DFT results

When the fluorine–vacancy complex (F_O–V_O) in baddeleyite-type hafnium oxide (first O site 4-coordinate by Hf, mean 2.20 Å, second O site 3-coordinate by Hf, mean 2.08 Å, spin-only moments 1 μB (charge +2) and 0 μB (charge +1), charge +2 in a higher-lying local minimum) is calculated with DD-r2SCAN (remark: the pair isn't bound at some charges; the host also self-traps holes; such barriers missed their lab check, and real ones can be far lower), the classical capture barrier from the configuration-coordinate curves (hole capture at charge +1) is 2.30 eV and the Marcus capture barrier (hole capture at charge +1) is 2.05 eV. When a substitutional manganese impurity at the silicon site (Mn_Si) in beta-silicon nitride (N↑ − N↓ equivalent to 2 μB at q = +1 and 3 μB at q = 0) is calculated with HSE (remark: such barriers missed their lab check, and real ones can be far lower), the classical capture barrier from the configuration-coordinate curves (hole capture at charge 0) is 0.01 eV and the Marcus capture barrier (hole capture at charge 0) is 0.01 eV.